Calculated properties

Compound & Space group & Method & Result \\
\hline
AgKSb & P4/nmm & r2SCAN & density 4.91 g/cm³; energy above competing phases 98 meV/atom; cohesive energy 2.38 eV/atom; states at Fermi level 0.66 per eV per atom \\
Hg₃S₄Tl₂ & C2/c & r²SCAN+rVV10 & energy of formation -0.31 eV/atom \\